PBEsol run on Ca4TeSeF4 (space group Cmmm) (remark: doubtful: it relaxed to a cell whose proportions differ from the given one's by over 8%) finished: reciprocal of the direction-averaged inverse hole effective mass = 0.583 m_e, VRH shear modulus G = 29.27 GPa, Young's modulus E in the Hill approximation = 75.79 GPa, maximum zone-centre phonon frequency ω_max of the modelled cell = 370.5 cm-1, mixing enthalpy with respect to I4/mmm Ca2TeF2 and I4/mmm Ca2SeF2 = 8.547 meV atom⁻¹, Poisson's ratio (Voigt–Reuss–Hill average) = 0.295
r²SCAN run on BaYNO (space group P4/mmm) finished: reciprocal of the direction-averaged inverse hole effective mass = 0.258 m_e
r²SCAN run on CsVOBr2Cl2 (space group C2) (remark: doubtful) finished: reciprocal of the direction-averaged inverse hole effective mass = 2.607 m_e
PBEsol run on Na2MoOF5 (space group I4mm) (remark: doubtful) finished: reciprocal of the direction-averaged inverse hole effective mass = 5.896 m_e